First-principles data

We ran LAK on r2SCAN geometries on heavily selenium-doped 3C-SiC (F-43m) with 1.56% carbon-site substitution (7.6×10²⁰ cm⁻³) (neutral dopants in a periodic supercell, undoped r2SCAN lattice parameters, without SOC) (remark: the same calculation in HSE06 missed its lab check) and found that its calculated change in the band gap on doping (between the host-like band edges) is -0.129 eV.
We ran LAK on r2SCAN geometries on α-Ga2O3 (R-3c) with Nb on 3.12% of the Ga sites (1.3×10²¹ cm⁻³) (periodic array of neutral dopants, at the undoped r2SCAN lattice, no spin-orbit coupling) (remark: the same calculation in HSE06 missed its lab check) and found that its calculated change in the band gap on doping (between the host-like band edges) is 0.140 eV.
We ran HSE06 on r2SCAN geometries on SiC (polytype 3C, space group F-43m, dopant Pb, Si-site dopant occupancy 3.12%, concentration 1.5×10²¹ cm⁻³) (neutral dopants in a periodic supercell, undoped r2SCAN lattice parameters, without SOC) (remark: this method missed its lab check) and found that its calculated change in the band gap on doping (between the host-like band edges) is 0.000 eV.
When MgZnO2 (space group 26, Pmc2₁) with an Al concentration of 6.6×10²⁰ cm⁻³ on Zn sites (3.12% of them) (ordered alloy, neutral dopants in a periodic supercell, undoped r2SCAN lattice parameters, without SOC) is calculated with LAK on r2SCAN geometries (remark: the same calculation in HSE06 missed its lab check), the calculated change in the band gap on doping (between the host-like band edges) is -0.021 eV.
We ran TASK on r2SCAN+rVV10 geometries on Ru-substituted 2H-MoSe2 (P63/mmc, 4.17% of Mo replaced, N_Ru = 6.7×10²⁰ cm⁻³) (bulk vdW solid, neutral dopant array, undoped-host lattice parameters from r2SCAN+rVV10, site point group mm2, SOC off) (remark: not checked against measurements; another form is close in energy, and other methods may prefer it; other states lie between the host-like edges) and found that its calculated change in the band gap on doping (between the host-like band edges) is 0.056 eV.
We ran r²SCAN on cubic BN (F-43m) with Be/(Be+B) = 3.12% (2.7×10²¹ cm⁻³) (neutral dopants in a periodic supercell, undoped r2SCAN lattice parameters, without SOC) (remark: the same calculation in HSE06 missed its lab check) and found that its calculated change in the band gap on doping (between the host-like band edges) is -0.026 eV.
When strontium-doped P6₃mc ZnO with 1.39% substitution on the zinc sublattice (5.9×10²⁰ dopant atoms/cm³) (neutral dopants in a periodic supercell, undoped r2SCAN lattice parameters, without SOC) is calculated with r²SCAN (remark: the same calculation in HSE06 missed its lab check), the calculated change in the band gap on doping (between the host-like band edges) is 0.039 eV.
We ran r²SCAN on O-doped AlP (F-43m, 3.8×10²⁰ cm⁻³, 1.56% of P sites substituted) (non-SOC calculation, ordered array of charge-neutral dopants, undoped r2SCAN cell parameters, dopant point group 3m) (remark: not checked against measurements; other states lie between the host-like edges) and found that its calculated change in the band gap on doping (between the host-like band edges) is 0.018 eV.